OsRu3Ta4 (C2, no. 5) | rMS-RPBEl (remark: doubtful: it includes the strain energy of another functional's geometry) | energy of mixing from TaRu and TaOs in the Imma structure -4.078 meV/atom
Ta2OsRu (C2) | rMS-RPBEl (remark: doubtful: it includes the strain energy of another functional's geometry) | energy of mixing from TaRu and TaOs in the Imma structure -4.851 meV/atom